DFT results

- barium disulfide (C2/c), sheared by +4.5% between the [100] and [010] axes: DFT (PBE) (remark: doubtful) reciprocal of the direction-averaged inverse hole effective mass 1.490 mₑ
- AlGa<sub>4</sub>InN<sub>6</sub> (P3m1), -1% uniaxial strain parallel to [0001]: PET-MAD-S 1.6 (machine-learned potential) energy difference ΔE with respect to the unstrained lattice 1.207 meV per atom, uniaxial stress σ (positive in tension) -3.283 GPa